Compound & System & Method & Remark & Result \\
\hline
H-covered GaP(001)-2×2 & reaction Zn(C2H5)2(g) + H* → ZnC2H5* + C2H6(g) (exchange with a surface group; the molecule's C atom bonds to the surface group's H atom, and the rest of the molecule stays on the surface) at a surface P atom, one H on each dimer, 1.18 nm² cell & HSE06-D3(BJ)//r2SCAN+rVV10 & not checked against measurements & energy barrier relative to the adsorbed reactants 0.90 eV; transition-state energy relative to the separated reactants 0.10 eV; backward activation energy from the adsorbed product complex 1.81 eV; overall energy barrier including desorption (largest rise from any state to a subsequent one) 0.90 eV \\
InN (000$\bar{1}$) surface, 2×2, In adatoms, otherwise adsorbate-free & reaction C3H8(g) → CH(CH3)2* + H* (dissociative adsorption; CH(CH3)2 goes to the In adatom and H to the N rest atom) at an adatom and the nearest rest atom (bare In and bare N), periodic surface cell, 1.30 nm² & r2SCAN+rVV10 & this method missed its lab check on barriers; a spin crossing wasn't calculated & activation barrier relative to the adsorbed state 0.40 eV; transition-state energy relative to the separated reactants -0.04 eV; backward reaction barrier 2.25 eV; E$_a$,overall (largest energy increase from any state to a later one) 0.40 eV \\
bare GeO$_2$ rutile (110) & etch step *GeF + HF(g) → *GeF-F + H (on 1 O) (HF splitting its H-F bond; once the site has reacted with 1 HF), supercell cross-section 1.07 nm² & r2SCAN+rVV10 & not checked against measurements; a higher saddle may lie on the way; other bonds change too; sensitive to the slab's thickness & activation barrier relative to the adsorbed reactants 1.34 eV; transition-state energy relative to the separated reactants 0.38 eV; ΔE‡_rev 0.26 eV \\
(0001)-oriented beta-Si$_3$N$_4$ with surface concentrations of 6.0 NH$_2$/nm2 and 6.0 NH/nm2 & reaction N-H* + Ti(OMe)4 → N-Ti(OMe)3* + MeOH (first ligand exchange), slab area 1.50 nm² per cell & HSE06-D3(BJ)//r2SCAN+rVV10 & r2SCAN+rVV10 missed its lab check on barriers & energy barrier relative to the adsorbed reactants 0.66 eV; transition-state energy relative to the separated reactants -0.27 eV; backward activation energy from the adsorbed product complex 0.30 eV; overall energy barrier including desorption (largest rise from any state to a subsequent one) 0.81 eV \\
α-cristobalite SiO2(101) with 4.9 single silanols per nm² & reaction O-AlEt(OH)* + H2O → O-Al(OH)2* + C2H6 (co-reactant's ligand exchange; following O-H* + AlEt3 → O-AlEt2* + C2H6 and then O-AlEt2* + H2O → O-AlEt(OH)* + C2H6; the grafted Al is bonded to one O and one OH of the surface), 1.63 nm² cell & HSE06-D3(BJ)//r2SCAN+rVV10 with a CCSD(T) cluster correction & r2SCAN+rVV10 missed its lab check on barriers & energy barrier relative to the adsorbed reactants 1.56 eV; transition-state energy relative to the separated reactants 0.53 eV; backward activation energy from the adsorbed product complex 2.37 eV \\
bromine-passivated Si(100)-2×1 surface with one bromine atom on each dimer atom & etch step F2(g) → F (on a further Br) + F (on the site's neighbour Br), with the surface's Si-Br parted (the first reaction of F2 near the Si-Si back bond of (*Si)2SiBr2; once the site has reacted with 1 Br2), supercell cross-section 1.18 nm² & r2SCAN+rVV10 & this method missed its lab check on barriers; another bond may react more easily; includes the strain of a crowded layer; no saddle was found; one ligand starts as a bridge to another atom; the barrier from the intact adsorbed state is unknown & barrier height above the first point on the reaction path 0.00 eV \\
bare TiN(100) facet & reaction BCl3 → BCl2* + Cl* (dissociative adsorption), periodic surface cell, 1.16 nm² & rev-vdW-DF2//r2SCAN+rVV10 & r2SCAN+rVV10 missed its lab check on barriers & activation barrier relative to the adsorbed state 0.13 eV; transition-state energy relative to the separated reactants -2.00 eV; backward reaction barrier -0.01 eV; E$_a$,overall (largest energy increase from any state to a later one) 0.14 eV \\
InAs(110) surface without adsorbates & reaction As(CH3)3(g) → As(CH3)2* + CH3* (dissociative adsorption; As(CH3)2 goes to the As atom and CH3 to the In atom) at two bonded surface atoms (bare In and bare As), periodic surface cell, 1.57 nm² & RPBE//r2SCAN+rVV10 & r2SCAN+rVV10 missed its lab check on barriers; a lower path may exist & activation barrier relative to the adsorbed state 2.34 eV; transition-state energy relative to the separated reactants 2.17 eV; backward reaction barrier 2.03 eV \\
hydroxylated wurtzite ZnO(10-10), with 3.0 terminal OH, 3.0 bridging OH and 3.0 H2O per nm² & etch step *Zn + *OH + HF(g) + HF(g) → *Zn-F + HF(g) + H2O(g) (HF turning OH into H2O, with a second HF as the proton's relay), supercell cross-section 1.34 nm² & RPBE//r2SCAN+rVV10 & not checked against measurements; a barrierless path may exist; a higher saddle may lie on the way; the saddle covers only a later part of the step & barrier height above the first point on the reaction path 0.02 eV; transition-state energy relative to the separated reactants -0.69 eV; overall energy barrier (largest increase from any state to a subsequent one, including desorption) 0.66 eV \\
amorphous InGaZnO4 with 6.9 OH per nm² & reaction O-H* + Ta(NMe2)5 → O-Ta(NMe2)4* + HNMe2 (first ligand exchange), 1.16 nm² cell & HSE06-D3(BJ)//r2SCAN+rVV10 & r2SCAN+rVV10 missed its lab check on barriers; a barrierless path may exist; crowded by its periodic images; one patch of a glass that a learned potential made; the saddle may be that of another motion & energy barrier measured from an intermediate 0.27 eV; transition-state energy relative to the separated reactants -1.53 eV \\
a-SiC:H with 42 at.% H (modeled as Si$_{40}$C$_{44}$H$_{60}$) & reaction Si-H + H2S → Si-SH + H2 of one molecule with one Si-H bond, for the bond with the lowest-lying transition state identified & r2SCAN on r2SCAN+rVV10 geometries & barely checked against measurements; the glass is a bond-switching model; probably about 0.2 eV too low, to judge by coupled cluster on molecules & reaction barrier measured from the molecule's most stable state beside the bond 1.50 eV \\
hydroxylated α-Al2O3(0001), with 15.3 bridging OH per nm² & reaction O-H* + Al2Me6 → O-Al2Me5* + CH4 (first ligand exchange), 1.37 nm² cell & r2SCAN+rVV10 & this method missed its lab check on barriers; a lower path may exist & energy barrier relative to the adsorbed reactants 0.81 eV; transition-state energy relative to the separated reactants -0.27 eV; backward activation energy from the adsorbed product complex 2.20 eV; overall energy barrier including desorption (largest rise from any state to a subsequent one) 0.81 eV \\
H-covered Ge(111) & reaction GaCH3(g) + H* → GaH(CH3)* (insertion in a surface bond) at a surface Ge atom, 1.25 nm² cell & HSE06-D3(BJ)//r2SCAN+rVV10 with a CCSD(T) cluster correction & not checked against measurements & activation barrier relative to the adsorbed state 0.91 eV; transition-state energy relative to the separated reactants 0.55 eV; backward reaction barrier 1.95 eV; E$_a$,overall (largest energy increase from any state to a later one) 0.91 eV \\
H-terminated AlN(0001) & reaction Ga(C2H5)3(g) + H* → Ga(C2H5)2* + C2H6(g) (exchange with a surface group; the molecule's C atom bonds to the surface group's H atom, and the rest of the molecule stays on the surface) at a surface Al atom, 3/4 ML H, 1.00 nm² supercell & rev-vdW-DF2//r2SCAN+rVV10 & not checked against measurements; a higher saddle may lie on the way; a lower path may exist; the saddle covers only a later part of the step & energy barrier measured from an intermediate 2.03 eV; transition-state energy relative to the separated reactants -0.70 eV \\
amorphous Zr2Al2O7 & reaction Zr-O + H2 → Zr-H + H-O of one molecule with one Zr-O bond, at one 2 Å bond picked for a low product, with the attacked Zr bonded to 6 O, and the leaving O to 3 Zr at angles of 103° and 126° to the bond & r2SCAN on r2SCAN+rVV10 geometries & barely checked against measurements; a learned potential made the glass; other bonds change too; probably about 0.2 eV too low, to judge by coupled cluster on molecules; the search is unsure in glasses with a metal; includes the molecule's move from another atom, where it may react more easily; the attacked bond doesn't fully break & reaction barrier measured from the molecule's most stable state beside the bond 0.60 eV \\
bare bixbyite In2O3(111) & ligand transfer O* + SiF4 → O-SiF3* + F*, which hands F to a top In atom (originally bonded to 5 O), 1.78 nm² cell & rev-vdW-DF2//r2SCAN+rVV10 & not checked against measurements; a higher saddle may lie on the way; the ligand ends on another atom; the saddle covers only a later part of the step & activation barrier relative to the adsorbed state 0.41 eV; transition-state energy relative to the separated reactants -0.46 eV \\
Si0.5Ge0.5(100)-(2×1), with one H on each dimer atom & etch step (*Si)Si(OH)3 + H2O(g) → *SiH + Si(OH)4(g) (H2O breaking the last Si-Si back bond; once the site has reacted with 2 H2O), at the Si that starts bonded to O at 1.63, O at 1.64, O at 1.64 and Si at 2.35 Å, whose 2.35 Å bond breaks, 1.22 nm² cell & r2SCAN+rVV10 & this method missed its lab check on barriers; one random arrangement of the alloy & activation barrier relative to the adsorbed reactants 1.31 eV; transition-state energy relative to the separated reactants 0.86 eV \\
bare Ta(110) & reaction ZnEt2 → ZnEt* + Et* (dissociative adsorption), 1.23 nm² cell & r2SCAN+rVV10 & this method missed its lab check on barriers & activation barrier relative to the adsorbed state 0.01 eV; transition-state energy relative to the separated reactants -2.02 eV; backward reaction barrier 1.12 eV \\
Ge(001)-(2×1) with no spectator adsorbates around the reaction site & reaction H* + Br* → HBr(g) (recombinative desorption) at the two atoms of one dimer (Ge-H and Sn-Br), periodic surface cell, 2.56 nm² & HSE06-D3(BJ)//r2SCAN+rVV10 & r2SCAN+rVV10 missed its lab check on barriers; a lower path may exist; other bonds change too; the saddle covers only part of the step; the saddle may be that of another motion & E$_a$ 1.96 eV; reverse barrier relative to an intermediate state 1.93 eV; overall energy barrier including desorption (largest rise from any state to a later one) 1.98 eV \\
otherwise hydrogen-terminated 4H-SiC(11$\bar{2}$0) surface & reaction SiH2(g) + CH3* → CH2(SiH3)* (insertion in a surface bond) at a surface Si atom, hydrogen attached to an adjacent carbon atom, in-plane cell area 1.07 nm² & RPBE//r2SCAN+rVV10 & not checked against measurements & energy barrier relative to the adsorbed reactants 0.69 eV; transition-state energy relative to the separated reactants 0.65 eV; ΔE‡_rev 2.75 eV \\
hydroxylated anatase TiO$_2$(001) (4.7 terminal OH nm⁻²) & reaction O-H* + O-Ti(NEt2)3* → (O)2Ti(NEt2)2* + HNEt2 (later ligand exchange; following O-H* + Ti(NEt2)4 → O-Ti(NEt2)3* + HNEt2; the grafted Ti is bonded to one O of the surface), periodic surface cell, 1.28 nm² & RPBE//r2SCAN+rVV10 & r2SCAN+rVV10 missed its lab check on barriers; may be largely strain; the forward barrier counts from a state in which a bond has already changed & energy barrier measured from an intermediate 0.39 eV; reverse barrier relative to an intermediate state 0.33 eV; overall energy barrier including desorption (largest rise from any state to a later one) 0.43 eV \\
In$_{0.5}$Ga$_{0.5}$As (110) surface, no adsorbates & etch step (*As)2(*Br)2InBr → the surface without it + InBr3(g) (InBr3 leaving; once the site has reacted with 3 Br2), 1.46 nm^2 surface supercell & ωB97M-V//r2SCAN+rVV10 & not checked against measurements; the alloy is an ordered stand-in; the products lie above the transition state; the saddle covers only part of the step & E$_a$ 1.06 eV; overall barrier including desorption (largest rise from any state to a later one) 1.46 eV \\
amorphous TiSi2O6 & reaction Ti-O + NH3 → Ti-NH2 + H-O of one molecule with one Ti-O bond, at one 1.82 Å bond picked for a low transition state, with the attacked Ti bonded to 6 O, and the leaving O to 1 Si and 1 Ti at an angle of 140° to the bond & r2SCAN+rVV10 & barely checked against measurements; a learned potential made the glass; other bonds change too; probably about 0.2 eV too low, to judge by coupled cluster on molecules; the search is unsure in glasses with a metal; includes the molecule's move from another atom, where it may react more easily; the attacked bond doesn't fully break & reaction barrier measured from the molecule's most stable state beside the bond 1.15 eV \\
H-terminated GaN(000$\bar{1}$) & reaction InCH3(g) + H* → InH(CH3)* (insertion in a surface bond) at a surface N atom, 3/4 ML H, 1.05 nm² supercell & rev-vdW-DF2//r2SCAN+rVV10 & not checked against measurements & activation barrier relative to the adsorbed state 1.51 eV; transition-state energy relative to the separated reactants 0.44 eV; backward reaction barrier 1.08 eV \\
hydroxylated β-Ga2O3(010), with 5.8 terminal OH and 5.8 bridging OH per nm² & reaction O-Sn(OMe)3* + H2O → O-Sn(OH)(OMe)2* + MeOH (co-reactant's ligand exchange; following O-H* + Sn(OMe)4 → O-Sn(OMe)3* + MeOH; the grafted Sn is bonded to two O and one OH of the surface), 1.37 nm² cell & HSE06-D3(BJ)//r2SCAN+rVV10 & r2SCAN+rVV10 missed its lab check on barriers & activation barrier relative to the adsorbed state 1.20 eV; transition-state energy relative to the separated reactants 0.53 eV; backward barrier from the adsorbed products 0.94 eV \\
CuCl(110) & ligand transfer Cl* + Ga(CH3)3 → CH3* + GaCl(CH3)2, which hands CH3 to a top Cu atom (originally bonded to 3 Cl), 1.60 nm^2 surface supercell & r2SCAN+rVV10 & this method missed its lab check on barriers; a higher saddle may lie on the way; a lower path may exist; other bonds change too; the whole slab distorted, so it may not be the real surface & activation barrier relative to the adsorbed state 0.82 eV; transition-state energy relative to the separated reactants 0.20 eV; backward barrier from the adsorbed product state 0.70 eV \\
clean AlAs(001)-c(4×4)β & reaction GaCl3(g) → GaCl2* + Cl* (dissociative adsorption) at the two atoms of one dimer (bare As and bare As), the block's centre dimer, cell area 1.28 nm² & HSE06-D3(BJ)//r2SCAN+rVV10 & r2SCAN+rVV10 missed its lab check on barriers & energy barrier relative to the adsorbed reactants 1.61 eV; transition-state energy relative to the separated reactants 0.47 eV; ΔE‡_rev 1.42 eV \\
a-Y$_2$Si$_2$O$_7$ & reaction Si-O + NH3 → Si-NH2 + H-O of one molecule with one Si-O bond, for the bond with the lowest-lying transition state identified & r2SCAN+rVV10 & barely checked against measurements; a learned potential made the glass; probably about 0.2 eV too low, to judge by coupled cluster on molecules; the search is unsure in glasses with a metal; the attacked bond doesn't fully break; includes the molecule's move from another atom, where it may react more easily & reaction barrier measured from the molecule's most stable state beside the bond 1.17 eV \\
a-Hf$_2$Si$_2$O$_5$N$_2$ & reaction Si-O + H2 → Si-H + H-O of one molecule with one Si-O bond, for the bond with the lowest-lying transition state identified & PBE0-D3(BJ) on r2SCAN+rVV10 geometries & barely checked against measurements; a learned potential made the glass; probably about 0.2 eV too low, to judge by coupled cluster on molecules; the search is unsure in glasses with a metal; the attacked bond doesn't fully break; a higher saddle may lie on the way; includes the molecule's move from another atom, where it may react more easily & reaction barrier measured from the molecule's most stable state beside the bond 0.82 eV \\
H-covered In$_{0.5}$Ga$_{0.5}$P(001), 2×2 reconstructed & reaction SiH4(g) + H* → SiH3* + H2(g) (exchange with a surface group; the molecule's H atom bonds to the surface group's H atom, and the rest of the molecule stays on the surface) at a surface P atom, a single H on every dimer, surface cell of 1.28 nm² & HSE06-D3(BJ)//r2SCAN+rVV10 & not checked against measurements; one random arrangement of the alloy & activation barrier relative to the adsorbed state 1.35 eV; transition-state energy relative to the separated reactants 0.96 eV; overall energy barrier including desorption (largest rise from any state to a later one) 1.35 eV \\
otherwise clean GaN(10$\bar{1}$0) surface with a lone Mg atom in the nearest same-kind top site that isn't bonded to the site & reaction H* + H* → H2(g) (recombinative desorption) at two bonded surface atoms (Ga-H and N-H), periodic surface cell, 1.32 nm² & HSE06-D3(BJ)//r2SCAN+rVV10 & r2SCAN+rVV10 missed its lab check on barriers & E$_a$ 2.37 eV; backward barrier from the adsorbed products 0.69 eV \\
monoclinic HfO$_2$($\bar{1}$11) with hydroxyl coverages of 2.3 OH/nm² (terminal) and 2.3 OH/nm² (bridging) & reaction O-AlMeCl* + H2O → O-AlCl(OH)* + CH4 (co-reactant's ligand exchange; following O-H* + AlMe2Cl → O-AlMeCl* + CH4; the grafted Al is bonded to one O and one OH of the surface), periodic surface cell, 1.31 nm² & rev-vdW-DF2//r2SCAN+rVV10 & r2SCAN+rVV10 missed its lab check on barriers; a higher saddle may lie on the way; a lower path may exist; the barrier may be largely the molecule's release from another site & activation barrier relative to the adsorbed state 1.71 eV; transition-state energy relative to the separated reactants 0.44 eV; backward barrier from the adsorbed products 2.02 eV \\